Computed values

4H-silicon carbide (space group P6<sub>3</sub>mc), vanadium dopant on a silicon site complexed with an arsenic dopant on a silicon site, on the hexagonal site of Si and the quasi-cubic site of Si, net spin 1 μB at charge +1 and 2 μB at charge 0 by DD-r2SCAN (remark: from an extrapolated curve; such barriers missed their lab check, and real ones can be far lower) → classical hole trapping barrier from configuration-coordinate potential energy curves, defect charge 0 before capture 1.10 eV